First-principles data

* pristine NiAl(110), surface Al atom (bonded to 6 Ni and 2 Al, and to N of the adsorbate; 0.2 Å above the adsorbate-free surface's top heavy atom) beside intact adsorbed HNMe2, coverage 1.08 × 10¹⁴ cm⁻²: r²SCAN ΔSCF on r²SCAN+rVV10 geometries (remark: its lab check passed, but had no case like this; its calibration, in a metal, may not carry over) Al 2p3/2 BE (vs. EF, one-point calibration to experiment) 72.72 eV
* a-SiO₂ with OH coverage of 4.1 nm⁻², Al atom (bonded to 2 C and Cl, and to O of the surface) of intact adsorbed AlMe2Cl, coverage 0.69 × 10¹⁴ cm⁻²: r²SCAN ΔSCF on r²SCAN+rVV10 geometries (remark: its lab check passed, but had no case like this; one small patch, and a learned potential made the glass; the surface is metastable, as it has a lower form; its calibration, in a metal, may not carry over) Al 2p3/2 core ionization energy (relative to the vacuum level of the surface with no adsorbate, calibrated using one experimental peak) 78.85 eV
* pristine AlN(101̄0), surface Al atom (bonded to H and 3 N; 0.1 Å above the adsorbate-free surface's top heavy atom) beside reacted SiH4 (split into SiH3 (on N) and H (on Al)), coverage 1.08 × 10¹⁴ cm⁻²: HSE06 ΔSCF on r²SCAN+rVV10 geometries (remark: its lab check passed, but had no case like this; its calibration, in a metal, may not carry over; other products may be lower) Al 2p3/2 core ionization energy (relative to the vacuum level of the surface with no adsorbate, calibrated using one experimental peak) 77.92 eV
* clean α-Al₂O₃(0001) surface, surface Al atom (bonded to 3 O, and to Cl of the adsorbate; 0.5 Å above the adsorbate-free surface's top heavy atom) beside reacted SnCl4 (split into Cl3Sn (on Al and O) and Cl (on Al)), coverage 0.73 × 10¹⁴ cm⁻²: r²SCAN ΔSCF on r²SCAN+rVV10 geometries (remark: its lab check passed, but had no case like this; its calibration, in a metal, may not carry over; other products may be lower) Al 2p3/2 core ionization energy (relative to the vacuum level of the surface with no adsorbate, calibrated using one experimental peak) 77.89 eV